| formula | space group | system | functional | remark | result | measured |
|---|---|---|---|---|---|---|
| orthorhombic Mn2SnPb3 | Fmm2 | - | GGA-PBEsol | - | atomic volume 21.3 Å³/atom | - |
| rhombohedral Cu7Al6 | R-3m | - | r2SCAN+D3(BJ) | - | atomic volume 12.9 Å³/atom | - |
| langasite-type Ca3Al3Si2NbO14 | - | - | HSE | - | calculated widest DOS gap near the Fermi level EF 5.692 eV; calculated energy gap between occupied and unoccupied states 5.692 eV | - |
| tetragonal Ca4Ir4Ga2SiGe | I4mm | - | r²SCAN | - | ΔHf -0.76 eV per atom | - |
| CePd2Si2 | - | (100)-oriented film, thickness ≈ 8 Å, La substituted for the outermost Ce | GGA-PBEsol | - | workfunction 3.86 eV | - |
| wurtz-stannite MgCu2SiS4 | - | - | GGA-PBEsol | - | average electron effective mass 0.23 m₀ | - |
| Sn4Ge4S3Se5 | Pm | Te substituting for S (site 2 of 3), 1 in 6 | r2SCAN+rVV10 | - | substitutional energy 0.64 eV | - |
| tetragonal MnFe3Al4 | P4/mmm | Cr-on-Fe substitution (site 2 of 2), 1 in every 12 substituted | r²SCAN | doubtful: the cells may be in different spin or electronic states, so their differences needn't come from the stated change | cell parameter a 2.967 Å; cell length c 11.54 Å; mean distance between the dopant and its 8 nearest neighbours 2.616 Å; volume change per atom 3.448 % | - |
| scheelite-type potassium tetraoxotechnetate(VII) | I41/a | (001) face, 12.6 Å slab | LDA | - | valence band maximum below the vacuum level 7.69 eV | - |
| rhombohedral Ca3V2O8 (tricalcium divanadate) | R-3m | - | revTPSS | doubtful: it includes the strain energy of another functional's geometry | ΔHf -2.77 eV per atom | Ca3V2O8 (R3c): formation enthalpy -3782.5 kJ/mol (298 K) |
| rhombohedral Ba2LaRuO6 | R-3 | Ga-on-Ru substitution, 1 in every 4 substituted | MS0 | not the ground state | M_tot per cell 7 Bohr magnetons; maximum local spin moment 1.816 Bohr magnetons | - |
| cubic WMo2Al | Fm-3m | Hg-on-Al substitution, 12.5% Hg substitution | r²SCAN | - | cell parameter a 6.296 Å; mean distance between the dopant and its 8 nearest neighbours 2.784 Å; volume change per atom 1.030 % | - |